{"formula": "TiWC2 (titanium tungsten carbide)", "sg": "R-3m, #166", "xc": "r²SCAN", "zz component of the C electric-field-gradient tensor in its principal axis system [×10²¹ V/m²]": -0.15, "C quadrupolar asymmetry parameter ηQ": 0.00}
{"formula": "intermetallic HfNbMnFe", "sg": "F-43m, #216", "xc": "r²SCAN", "number of 3d electrons per iron atom in filled states": 6.9, "band center ε_3d − EF of occupied Fe states [eV]": -1.92}
{"formula": "CdGe5Br12", "sg": "C2/m, #12", "xc": "r2SCAN+rVV10", "number of 4d electrons per cadmium atom in filled states": 10, "centroid of the occupied Cd 4d PDOS (E_VBM = 0) [eV]": -7.95, "number of 4s electrons per germanium atom in filled states": 2.0, "centroid of the occupied Ge 4s PDOS (E_VBM = 0) [eV]": -6.06, "number of 4p electrons per germanium atom in filled states": 1.6, "number of 4p electrons per bromine atom in filled states": 5.3}
{"formula": "Nb6VW", "sg": "Amm2", "xc": "r²SCAN", "avg. Bader charge (Nb) [e]": 0.13, "avg. Bader charge (V) [e]": 0.32, "avg. Bader charge (W) [e]": -1.09}
{"formula": "intermetallic TiFe6Sn6", "sg": "P6/mmm, #191", "xc": "r²SCAN", "largest sphere-integrated spin magnetic moment [μ_B]": 2.69, "energy of the lowest competing magnetic order relative to the lowest altermagnetic order [meV per magnetic atom]": -305}
{"formula": "Ca2Fe3B5 (calcium iron boride)", "sg": "C2, #5", "xc": "r²SCAN", "largest sphere-integrated spin magnetic moment [μ_B]": 1.62}
{"formula": "Ba4U3O10 (barium uranium oxide)", "sg": "C2, #5", "xc": "r2SCAN+U", "electron effective mass along [010] [m_e]": 1.4, "effective electron mass in the a direction [m_e]": 1.7}
{"formula": "intermetallic CuAu4", "sg": "C2/m, #12", "xc": "r²SCAN", "average interband contribution to Im(ε) in the 800–2500 nm range": 10}